Computed values

FeCoGa (space group I4mm); HSE12s; DOS near EF (about ±0.4 eV): 0.387 states/eV per atom; DOS spin polarization near EF: -50.32 %; largest on-site spin moment: 3.307 μB
Nb3CrAl2C2 (space group P3m1, trigonal), Zn substituting for Al (15-fold site), substitution level 1/8; rMS-RPBEl; DOS near EF (about ±0.4 eV): 0.445 states/eV per atom
NiAs-type SnCu, Ag substituting for Cu, substitution level 1/16; r2SCAN+rVV10 (remark: doubtful); DOS near EF (about ±0.4 eV): 0.285 states/eV per atom
Co3NiAg2Al15 (space group Cm, monoclinic); DFT (PBEsol); DOS near EF (about ±0.4 eV): 0.456 states/eV per atom; DOS spin polarization near EF: -10.67 %; largest on-site spin moment: 0.511 μB; excess enthalpy over a mechanical mixture of R3m CoNiAl5 and R3m CoAgAl5: 12.65 meV per atom